Calculated properties

Compound  System  Functional  Remark  Result
Ta(N(CH3)2)5/AlH(CH3)2 thermal ALD of Al3Ta on Al-terminated Al3Ta(110)  doses: 10 Pa for 2 s then 100 Pa for 10 s, with 5 s purges  a mean-field microkinetic model on optB88-vdW//rev-vdW-DF2 (worse than guessing on published processes)  this model missed its lab check; the model has no sink for the precursor's carbon, so any that stays limits growth; unlimited, CVD-like growth from an endless supply of gas, off the film's composition, with solid AlN favoured; the co-reactant alone keeps depositing its own metal  net Al GPC at 400 °C 4000 atoms/nm²; net Ta GPC at 400 °C 0.15 atoms/nm²
three-pulse thermal ALD process for Al3Sc with ScI3 first, Al(CH3)2Cl second and H2 third on Al- and Sc-co-terminated Al3Sc(111)  doses: 10 Pa for 2 s then 100 Pa for 10 s then 100 Pa for 10 s, with 5 s purges  a mean-field microkinetic model on r2SCAN+rVV10//rev-vdW-DF2 (worse than guessing on published processes)  this model missed its lab check; saturation is unsure, as dense layers rebuild the surface; the cycles deposit an excess of the co-reactant's metal, with solid C favoured; the co-reactant alone keeps depositing its own metal  net Al GPC at 300 °C 1.6 atoms/nm²; net Sc GPC at 300 °C 0.016 atoms/nm²